Simulation summary

a-Al2O3 surface covered with fluorine at 7.2 atoms/nm², reaction F* + MoOCl4 → Cl* + MoOFCl3, supercell area 1.11 nm², p_gas = 10 Pa
functional: transition-state theory on HSE06-D3(BJ)//r2SCAN+rVV10
remark: r2SCAN+rVV10 missed its lab check on sticking probabilities; a lower path may exist; one patch of a glass that a learned potential made; the slab has a lower form
log10 k_r (reverse reaction, k_r in s⁻¹) at 250 °C: 11.1
log10 of the reaction probability at 250 °C: -3.1

HfO2(-111) (monoclinic, hydroxylated, 2.3 terminal OH nm⁻² + 2.3 bridging OH nm⁻²), C atom (in C2H6HfO2; bonded to 3 H and O; C-O 1.40 Å) of the adsorbed product of the step O-H* + O-Hf(OMe)3* → (O)2Hf(OMe)2* + MeOH (earlier: Hf(OMe)4 monomer binds at O-H and loses OMe as MeOH), surface concentration Γ = 0.76 nm⁻²
functional: r2SCAN ΔSCF on r2SCAN+rVV10 geometries
remark: its lab check passed, but had no case like this; the product may have lower forms
C 1s core-level binding energy (CLBE, from the surface's pre-adsorption vacuum level, aligned to one measured peak): 291.82 eV

a-InGaZnO (In:Ga:Zn = 3:1:2) with one O atom replaced by N, O site, d(In–O) = 2.03, 2.05, 2.08 Å in the defect-free cell
functional: HSE06
remark: a learned potential made the glass; not checked against measurements, and a related check on crystals missed; a single hole may be bound too weakly; one site in one model
donor ionization energy (+/0): 1.64 eV
(0/-) acceptor level below the conduction band: 0.14 eV
(+/0) donor level above the valence band: 0.57 eV
acceptor ionization energy (0/-): 2.08 eV

non-crystalline TiO2 with 4.1 surface OH groups per square nanometer, reaction O-H* + Ti(NMe2)4 → O-Ti(NMe2)3* + HNMe2 (Ti(NMe2)4 = tetrakis(dimethylamido)titanium) at a full inhibitor layer of butanethiol (bound by BuSH + OH* → C4H9S* + H2O; 2.7 per nm²), slab cell with a surface area of 1.46 nm²
functional: optB88-vdW//r2SCAN+rVV10
remark: not checked against measurements; a surface atom is drawn up, over an unknown barrier; one patch of a glass that a learned potential made
adsorbed-product state energy with respect to the isolated reactants: -1.63 eV